Crystal; Space group; Case; Method; Remark; Work function [eV]
Zr2AlSi2; C2/c; (010) surface, 7.8 Å film; HSE06; doubtful: the k-mesh, or the interpolation on it, may be too coarse; 3.77